First-principles data

formula & symmetry & case & theory & remark & result \\
\hline
(31-1) U2Cr2C3 surface & #12 & - & r2SCAN & - & vacuum work function 3.18 eV \\
Ca3NdO4 & Pm-3m & compare: mixture & LDA & 4f levels left out & LDA equilibrium volume 13.66 Å^3/atom; E_f (LDA) -3.230 eV/atom \\
BiInSe2 & R-3m & - & r2SCAN+rVV10 & - & formation energy from the elements -0.43 eV/atom \\
SrMnSbO6 & #149 & - & r2SCAN & - & net magnetic moment μ 0.22 μB/atom \\
Ti2NbCdB4 & #156 & - & r2SCAN & - & computed band gap 0.00 eV \\
SrBeGe & #194 & - & PBEsol & - & theoretical density 4.39 g cm⁻³; DOS at the Fermi level 0.28 per eV per atom \\
NbSe4 & #124 & - & G0W0@r2SCAN & - & G0W0 electron lifetime at 2 eV 7.2 fs; G0W0 electron inelastic mean free path at 2 eV 1.9 nm; G0W0 electron inelastic mean free path at 5 eV 0.6 nm; G0W0 quasiparticle lifetime of holes 2 eV below the Fermi level 8.7 fs; G0W0 hole inelastic mean free path at 2 eV 2.2 nm \\
MgGe4S2 & #166 & wavelength: 850, thickness: 1500, diameter: 30, bias: 3, gap: HSE06, bands: hse06, shift: 0.22 & a photodiode's simulation (drift-diffusion from r2SCAN and HSE06, with an input set by hand) & with an input set by hand & photodetector bandwidth 27.18 GHz; QE (λ = 850 nm) 7 %; efficiency-bandwidth product 1.86 GHz; saturation photocurrent per unit area 3760.8 A/cm² \\
Sc27Os9C34 & #8 & - & r2SCAN+rVV10 & - & formation energy from the elements -0.55 eV/atom \\
K2CdSiTe4 & I-42m & - & r2SCANh & - & computed Eg^dir 1.99 eV; computed fundamental gap including spin–orbit effects 1.77 eV; theoretical density 4.50 g cm⁻³; decomposition energy (negative if stable) -11 meV per atom \\
MoBeSi & Fdd2 & - & PBEsol & - & net magnetic moment μ 0.00 μB/atom \\
Ca2W3O8 & #8 & - & r2SCAN's bands fitted to HSE06's (with spin-orbit coupling) & - & electronic band gap used (HSE06 hybrid functional, spin-orbit effects included) 1.96 eV \\